Calculations on the elementary step Ta(NH)Cl5(ad) → TaCl5(ad) + NH(ad) on ε-TaN(10-11) terminated by N atoms with rev-vdW-DF2 (remark: further bonds break past the saddle) yield a Ta-N distance in the transition state (breaking bond) of 3.05 Å, a magnitude of the transition state's imaginary frequency (rigid slab) of 24 cm-1, a net Bader charge on the adsorbate in the transition state of -1.65 e and a zero-point correction to the forward barrier of -0.07 eV.